Task: estimate the r2SCAN ΔSCF on r2SCAN+rVV10 geometries result for a surface Si atom (bonded to 3 N, and to N of the adsorbate; 0.2 Å below the adsorbate-free surface's top heavy atom; Si-N 1.62 to 1.81 Å, Si-adsorbate N 1.87 Å) beside intact adsorbed Ta(NMe2)5 on clean β-Si3N4(0001) slab (surface coverage 0.67 nm⁻²) (remark: its lab check passed, but had no case like this; the surface is metastable, as it has a lower form; at best metastable, as a reacted form is lower).
Answer: Si 2p3/2 binding energy (referenced to the vacuum level of the adsorbate-free surface, calibrated to one measured line) 106.82 eV, Si 2p3/2 binding energy shift relative to the substrate peak 0.02 eV, initial-state Si 2p3/2 chemical shift referenced to the substrate signal 0.09 eV and ΔBE_final(Si 2p3/2) vs. substrate peak -0.07 eV

Q: What does r²SCAN give for an O atom (bonded to 1 Ga and 2 Zn; 3.04 Å from the defect) at an O vacancy (charge 0; the missing O was bonded to 2 Ga and 2 Zn; nearest metals Ga at 1.5 Å, Zn at 1.5 Å, Ga at 1.9 Å, Zn at 2.9 Å and Ga at 3.5 Å) in amorphous gallium zinc oxide with an atomic Ga:Zn ratio of 1:2 (remark: such values missed their lab check; a learned potential made the glass)?
A: The ¹⁷O quadrupole coupling constant (C_Q) is 3.26 MHz and the asymmetry ηQ of the quadrupole coupling tensor is 0.65.

Q: What does r²SCAN give for an O atom (bonded to 2 Ga and 1 Zn; 3.89 Å from the defect) at an O vacancy (charge +2; the missing O was bonded to 2 Ga and 1 Zn; nearest metals Zn at 2.6 Å, Zn at 3.0 Å, Ga at 3.1 Å, Ga at 3.2 Å and Ga at 3.6 Å) in amorphous gallium zinc oxide with an atomic Ga:Zn ratio of 2:1 (remark: such values missed their lab check; a learned potential made the glass)?
A: The ¹⁷O quadrupole coupling constant (C_Q) is 5.73 MHz and the asymmetry ηQ of the quadrupole coupling tensor is 0.24.

Q: What does RPBE//rev-vdW-DF2 give for the step HF* → F* + H* on the Si-terminated Mo3Si(110) surface with a F precoverage of 8.9 nm⁻² (A = 1.35 nm²) (remark: the surface itself rearranges)?
A: The barrier height from the adsorbed reactant to the transition state is 0.98 eV and the reverse activation barrier from the separately adsorbed products is 1.30 eV.

Task: estimate the r2SCAN ΔSCF result for the Sn-Cu pair (Sn_Hf–Cu_i) in monoclinic HfO2 (P21/c, No. 14) (charge +3, atom: O with 1 Cu at 1.83 Å, 2 Hf at 2.18 to 2.20 Å and 1 Sn at 2.29 Å, 1.8 Å from the defect) (remark: such values missed their lab check).
Answer: O 1s initial-state CLS vs. the equivalent site in defect-free bulk 2.02 eV

Task: estimate the r2SCAN on r2SCAN+rVV10 geometries result for a Cl atom (in Cl4Ta; bonded to Ta, and to Ta of the surface; one of 2 alike) of the adsorbed product of the step TaCl5 → TaCl4* + Cl* on uncovered (110) face of tantalum (surface coverage 0.81 nm⁻²) (remark: the product may have lower forms).
Answer: Q_Bader of Cl (ground state) -0.67 e, final-state Bader charge of Cl, including the core-hole charge -0.10 e and ΔN_Bader of the adsorbate (core-hole state minus ground state, overestimates charge transfer) 0.69

Task: estimate the LAK on r2SCAN geometries result for InSb (F-43m) with Cd on 3.12% of the In sites (4.5×10²⁰ cm⁻³) (periodic array of neutral dopants, at the undoped r2SCAN+rVV10 lattice, no spin-orbit coupling) (remark: not checked against measurements).
Answer: VBM energy of the doped crystal relative to the pristine VBM, after alignment at the host cores 0.064 eV, Bloch character retained by the valence band edge 98 %, VBM weight on Cd 1.3 %, CBM shift upon doping, with host-core alignment 0.059 eV, unfolded spectral weight of the conduction band minimum 98 % and Cd share of the CB edge 0.9 %

Task: estimate the rev-vdW-DF2 result for *CH3CH(CH3)OH → *CH3CH(CH3)O + *H on CH2CHCH2*-precovered Ru(0001), 2.9 CH2CHCH2* nm⁻² (A = 1.02 nm²) (remark: this method missed its lab check on clean surfaces' barriers).
Answer: barrier height from the adsorbed reactant to the transition state 0.46 eV

Task: estimate the PBEsol on HSE06 geometries result for the Ta-vacancy pair (Ta_Hf–V_O) in ordered Hf0.5Zr0.5O2 (Pc, No. 7) (polar orthorhombic phase, Hf and Zr in alternate (001) planes, charge -2, spin 1/2, on the O site with 1 Hf and 2 Zr at a mean 2.11 Å, about C1 symmetry, nucleus: Zr with 6 O at 2.03 to 2.31 Å, 3.06 Å from the atom with the most spin) (remark: hardly checked against measurements for such a metal; the isotropic part is numerically unsure by about 3 MHz; the isotropic part lacks core polarization).
Answer: isotropic component of the ⁹¹Zr hyperfine tensor -23.8 MHz

Q: What does ωB97X-D3(BJ) give for gaseous Cu(nacnac)(C2H4)⁻ (doublet, rearranged, anion of: (N,N'-dimethyl-2,4-pentanediiminato)(ethylene)copper) (remark: the ion is at best metastable)?
A: The shortest Cu–N interatomic distance is 2.027 Å and the shortest Cu–C interatomic distance is 1.988 Å.

Task: estimate the DD-PBE0 on HSE06 geometries result for C on Si's site next to vanadium (V, which isn't a vacancy) on Si's site in 4H-SiC (P63mc) (4H polytype, charge 0, spin 1/2, on the quasi-cubic site of Si and the quasi-cubic site of Si, about C1 symmetry, nucleus: C with 3 Si at 1.87 to 1.88 Å and 1 V at 1.99 Å, 1.99 Å from the atom with the most spin).
Answer: ¹³C isotropic hyperfine parameter a_iso -17.3 MHz, dipolar part of the ¹³C hyperfine interaction, (A∥ − A_iso)/2 0.91 MHz and ∫(ρ↑ − ρ↓) dV over the atom's Voronoi cell -0.009 electrons

Q: What does PBEsol ΔSCF on r2SCAN+rVV10 geometries give for a Ta atom (bonded to 5 F, and to N of the surface) of intact adsorbed TaF5 on clean (100) surface of TiN (surface coverage 0.86 nm⁻²) (remark: its lab check passed, but had no case like this; its calibration, in a metal, may not carry over; less sure for a transition metal in a compound)?
A: The binding energy of the Ta 4f7/2 photoemission line (zero at the Fermi level, calibrated using one measured line) is 25.37 eV.

Task: estimate the r²SCAN result for an O atom (bonded to 2 Ga and 2 Zn; 3.09 Å from the defect) at an O vacancy (charge +2; the missing O was bonded to 2 Ga and 1 Zn; nearest metals Ga at 1.9 Å, Zn at 2.0 Å, Ga at 2.7 Å, Ga at 3.3 Å and Zn at 3.4 Å) in amorphous Ga-Zn oxide (Ga:Zn = 1:1) (remark: such values missed their lab check; a learned potential made the glass).
Answer: ¹⁷O quadrupole coupling constant (C_Q) -2.21 MHz and asymmetry ηQ of the quadrupole coupling tensor 0.26

Q: What does transition-state theory on r2SCAN+rVV10 give for the etch step (*Si)GeF3 → *SiF + GeF2(g) (GeF2 leaving) on Si(111), with one H on each top Si atom (1.15 nm² cell) (remark: this method missed its lab check on barriers)?
A: The log₁₀[k(25 °C)/s⁻¹] for the barrier-crossing step is -6.0, the log₁₀[k(250 °C)/s⁻¹] for the barrier-crossing step is 2.2 and the log₁₀[k(600 °C)/s⁻¹] for the barrier-crossing step is 6.6.

Q: What does r2SCAN+rVV10 give for a shorted capacitor of tetragonal (P4mm) PbTiO3 (001) between Ru-ended RuAl(001) electrodes (16 cation planes thick, ending in TiO2 below and PbO above, CsCl-type RuAl strained to fit the film, abrupt single-domain model, polarized toward the top interface, planes counted from the interface that the polarization points away from) (remark: not checked against measurements; the electrode is strained by up to 8.0%)?
A: The average cation charge from Bader analysis in cation layer 7 is 2.29 e, the average cation charge from Bader analysis in cation layer 8 is 1.43 e, the average cation charge from Bader analysis in cation layer 9 is 2.29 e, the average cation charge from Bader analysis in cation layer 10 is 1.43 e, the average cation charge from Bader analysis in cation layer 11 is 2.29 e and the average cation charge from Bader analysis in cation layer 12 is 1.43 e.

Q: What does PW6B95-D3(BJ)//ωB97X-D3(BJ) give for the gas-phase ligand exchange PtHCl(CO)2 + SiH4 → PtH2(CO)2 + SiH3Cl (remark: not checked against measurements)?
A: The H(TS) − ΣH(isolated starting reactants) at 298 K for step 1 of 2 on the singlet path is 69.5 kJ/mol.

Task: estimate the DD-r2SCAN + one-dimensional multiphonon theory with HSE06 coupling result for the Hf-F pair (Hf_Si–F_i) in alpha-quartz SiO2 (total magnetic moment 1 μB for q = 0 and 0 μB for q = -1, metastable configuration at q = 0) (remark: from an extrapolated curve; such values missed their lab check badly, and real capture can be far faster).
Answer: direct MPE hole capture cross section at room temperature (initial charge -1) 3e-16 cm²

Q: What does r2SCAN+rVV10//rev-vdW-DF2 give for CCHCHCHCO* dissociation into CHCHCHC* and CO* on Rh(100) (remark: the same calculation in rev-vdW-DF2 missed its lab check)?
A: The barrier height from the adsorbed reactant to the transition state is 0.44 eV.

Task: estimate the ωB97X-D3(BJ) result for the transition state for the gas-phase protolysis reaction WCl5 + HBr → WBrCl4 + HCl (doublet PES).
Answer: abs(ν_imag) 568 cm-1, Hirshfeld partial charge summed over the first reactant's atoms -0.04 e and fragment spin population of reactant 1 0.98

Q: What does RPBE//rev-vdW-DF2 give for the reaction Zr(CH2)(CH3)Cp2* → Zr(CH3)Cp2* + CH2* on Al-terminated D023-ZrAl3(110) (remark: the barrier may be too low, as DFT didn't follow the whole path)?
A: The barrier height from the adsorbed reactant to the transition state is 0.83 eV.

Q: What does HSE06-D3(BJ)//r2SCAN+rVV10 give for the reaction Al* + en(g) → Al(en)* (en = ethylenediamine) at a top Al atom (originally bonded to 3 F and 3 O) on fluorinated α-Al2O3(0001) with 10.2 F/nm² (with surface reconstruction, 1.37 nm² surface cell) (remark: not checked against measurements; a state may be metastable; the surface has many rebuilt forms, and lower ones may exist)?
A: The energy of reaction for ligand uptake is -3.36 eV.

Task: estimate the HSE result for a Ta atom occupying a Ti lattice site (Ta_Ti) in rutile TiO2 (P42/mnm, No. 136) (charge 0, spin 1/2, about C2v symmetry, nucleus: Ti with 6 O at 1.86 to 2.03 Å, 2.86 Å from the atom with the most spin, the higher in isotropic coupling's size of 2 such) (remark: the defect's images may have set the spin's place).
Answer: ∫(ρ↑ − ρ↓) dV over the atom's Voronoi cell 0.070 electrons, atomic s spin population ρs (PAW sphere) 0.001 electrons and d-orbital spin population in the atom's PAW sphere 0.070 electrons

Q: What does r2SCAN-D4/SMD//B3LYP-D4 give for the aqueous cleavage of the Al-O bond of Al(OH)2(H2O)-OAl(OH)2(H2O) (a cluster model of Al2O3) by H2SO4 (3 further explicit waters, etchant at 1 mol/L, its parts already together, a path on which the metal first binds the new group) (remark: this method missed its lab check; includes the metal's uptake of water; the metal may hold too few waters; forms with a further bridge, which can be much lower, were left out)?
A: The relative Gibbs energy of the pre-reactive complex (25 °C, separated reactants as zero) is -88.6 kJ/mol, the ΔG_TS1 referenced to the separate reactants (Al–O bond making and H transfer, T = 25 °C) is -61.8 kJ/mol and the free energy of the product complex with respect to the isolated reactants at 25 °C is -92.5 kJ/mol.

Q: What does transition-state theory on r2SCAN+rVV10 give for the reaction Zn-O + NH3 → Zn-NH2 + H-O of one molecule with one Zn-O bond in glassy ZnSnO3 (at one 1.92 Å bond of the attacked ZnO4 unit, selected for low transition-state energy, the leaving O bound to 2 Zn and 1 Sn at 123° and 125° from the bond) (remark: not checked against measurements; a learned potential made the glass; other bonds change too; may be several orders of magnitude too high; the search is unsure in glasses with a metal; includes the molecule's move from another atom, where it may react more easily; rough, as the saddle's unstable mode wasn't resolved; the attacked bond doesn't fully break; no tunnelling or back reaction)?
A: The decadic logarithm of the rate coefficient in s⁻¹ for a molecule in the site neighbouring the bond at 25 °C is 1.5.